BEEF-vdW gives AuSr2O2Br in R-3m a lowest Γ-point phonon frequency excluding acoustic modes (imaginary reported as negative) of 47.22 cm⁻¹.
rev-vdW-DF2 gives Ru3LuB in Pm-3m (on the lattice of HfRu3B) a near-Fermi-level density of states (DOS, window half-width ≈ 0.2 eV) of 1.321 states/eV per atom.
DFT-r2SCAN predicts that SiGe3O8 in P-4 (+2.4% biaxial strain in the (001) plane) (remark: without LO-TO splitting) has a top zone-centre optical mode of 1043 cm⁻¹.
DFT-HSE06 gives Al5P2As3 in Cm (at 6 GPa) a mean atomic volume of 20.6 Å3/atom.
DFT-PBEsol gives Sn2AuI7 in P-1 (remark: doubtful) an effective mass of electrons of 0.40 m0.
rev-vdW-DF2 predicts that Pt2Mo2Ti3Hf in I4mm (+2.4% biaxial strain in the (110) plane) has a mean atomic volume of 16.5 Å3/atom.
DFT-HSE06 predicts that CuAu3 in Cmmm has a near-Fermi-level density of states (DOS, window half-width ≈ 0.2 eV) of 0.250 states/eV per atom and a mean Fermi speed of 12.56 10⁵ m/s.
DFT-PBEsol gives La2RhC in Immm (remark: without LO-TO splitting) a top zone-centre optical mode of 735 cm⁻¹.
DFT-r2SCAN gives Ir2CaBaGe6 in Amm2 (at 6 GPa) a maximum first-shell bond length around calcium of 3.461 Å and a relative volume change of -5.426 %.
PET-MAD-S 1.6 (machine-learned potential) predicts that GaW in Cmcm has an E_form of 0.19 eV atom⁻¹.
PET-OMat-S (machine-learned potential) gives HgMnSe2 in R3m (remark: not the ground state) a lowest Γ-point phonon frequency excluding acoustic modes (imaginary reported as negative) of 19.24 cm⁻¹.
PET-MAD-S 1.6 (machine-learned potential) gives Al5P2Sb3 in I-4m2 an E_form of -0.38 eV atom⁻¹.